Computed values

Calculations on Hf26Ta4Mo2C19N13 (P4/mmm) with r²SCAN yield a cell volume per atom of 11.8 Å3/atom.